DFT results

NbW [No. 129] was studied in PET-OMAD-S (machine-learned potential), where its energy relative to the Fd-3m order equals 15.90 meV/atom.